crystal	symmetry	method	atomic volume [Å³ per atom]
SrZrPd2 intermetallic	P4/mmm	PBEsol	21.4